DFT results

gaseous IrOCl4, name: tetrachlorooxoiridium by ωB97M-V//ωB97X-D3(BJ) (remark: spin-contaminated) => energy change of the anion on relaxation from the neutral geometry -0.68 eV
amorphous multicomponent oxide with In, Ga and Zn cations in a mole ratio of 1:1:4, O atom (bonded to 1 Ga and 2 Zn; 2.91 Å from the defect) at an O vacancy holding one H (charge -1; as H on metal; the missing O was bonded to 4 Zn; nearest metals Zn at 1.1 Å, Zn at 1.6 Å, Zn at 2.2 Å, Zn at 3.2 Å and Zn at 3.3 Å) by r2SCAN meta-GGA (remark: not checked against measurements; a learned potential made the glass; metals trap two of the electrons, and in HSE06 such forms are almost never as stable as charge +1; includes a lasting rearrangement of the glass; without the cell's charged background, about 0.2 eV higher per unit of positive charge; with the core hole its sign may differ) => O 1s binding energy shift without final-state effects, relative to the O average in the defect-free film -0.06 eV, O 1s binding energy shift in the initial-state approximation, relative to the same atom without the defect 0.09 eV
amorphous indium-gallium oxide (2:1 In:Ga), In atom (with a share of the trapped electrons; neighbours O at 2.14, 2.18, 2.32, 2.33 and 2.36 Å; nearest metal Ga at 2.64 Å; 5.54 Å from the defect) at an O vacancy holding one H (charge -1; as H on metal; the missing O was bonded to 2 In and 1 Ga; nearest metals In at 1.8 Å, In at 2.2 Å, Ga at 2.9 Å, Ga at 3.2 Å and Ga at 3.2 Å) by r2SCAN meta-GGA (remark: not checked against measurements; a learned potential made the glass; it may ionize in a larger cell; metals trap two of the electrons, and in HSE06 such forms are almost never as stable as charge +1; without the cell's charged background, about 0.2 eV higher per unit of positive charge; with the core hole its sign may differ) => In 1s binding energy shift without final-state effects, relative to the In average in the defect-free film -0.13 eV, In 1s binding energy shift in the initial-state approximation, relative to the same atom without the defect -0.04 eV
low-density a-InGaZnO₄ (ρ = 5.24 g/cm³), Zn atom (bonded to 4 O; 3.74 Å from the defect) at interstitial H (charge -1; as H on metal; nearest metals Ga at 1.5 Å, Ga at 2.8 Å, Zn at 3.0 Å, Ga at 3.1 Å and Zn at 3.7 Å) by HSE06 on r²SCAN geometries (remark: such values missed their lab check; a learned potential made the glass; usually not the lowest form at this charge) => ⁶⁷Zn NQCC (C_Q) -33.1 MHz
surface reaction SiHCl₃(a) → SiHCl₂(a) + Cl(a) on the Si termination of HfSi(210) (unit cell axes b < c < a) by r²SCAN+rVV10//rev-vdW-DF2 (remark: not checked against measurements) => reaction energy for separately adsorbed reactants and products -0.88 eV
reaction Ni(tmeda)Cl* → Ni(tmeda)* + Cl* on Si-terminated NiSi2(111), tmeda: tetramethylethylenediamine by rev-vdW-DF2 (remark: this method puts whole depositions too far uphill) => reaction energy for separately adsorbed reactants and products -0.47 eV
I–Cl bond scission on electron attachment to gas-phase ICl giving I⁻ and neutral Cl by r²SCAN-D4//ωB97X-D3(BJ) (remark: not checked against measurements) => thermochemical threshold at 0 K -0.90 eV
elementary step CH₄* + * → CH₃* + H* on Ru(101̄5) by RPBE//rev-vdW-DF2 (remark: not checked against measurements) => reaction energy for separately adsorbed reactants and products -0.36 eV
Ta₃₆Si₂₄N₄₀ in the amorphous state, melt-quenched by r²SCAN on PBEsol geometries (remark: a learned potential made the glass) => g(EF) 0.29 states/(eV atom)
V₄Zn₅ in I4/mmm, no. 139 by RPBE//rev-vdW-DF2 (remark: not checked against measurements) => enthalpy of formation at 298 K (harmonic approximation) -0.042 eV atom⁻¹
gas-phase reaction CH3NCHC(CH2)OH → CH2C(OH)CHN + CH3 by r²SCAN+rVV10//PBE0-D3(BJ) => reaction enthalpy at 298 K 308.6 kJ mol⁻¹
(100) facet of HfN, Hf/N-terminated, with adsorbed N(CH₃)₂, 1.03 nm² cell by RPBE//rev-vdW-DF2 (remark: not checked against measurements; the program warned about an electronic state) => mean formation energy per adsorbate at 1.0 per nm², referenced to CH₄(g), NH₃(g) and H₂(g) 1.51 eV, mean formation energy per adsorbate at 1.9 per nm², referenced to CH₄(g), NH₃(g) and H₂(g) 1.54 eV, mean formation energy per adsorbate at 2.9 per nm², referenced to CH₄(g), NH₃(g) and H₂(g) 1.54 eV, mean formation energy per adsorbate at 3.9 per nm², referenced to CH₄(g), NH₃(g) and H₂(g) 1.64 eV, mean formation energy per adsorbate at 4.9 per nm², referenced to CH₄(g), NH₃(g) and H₂(g) 1.79 eV, mean formation energy per adsorbate at 5.8 per nm², referenced to CH₄(g), NH₃(g) and H₂(g) 2.33 eV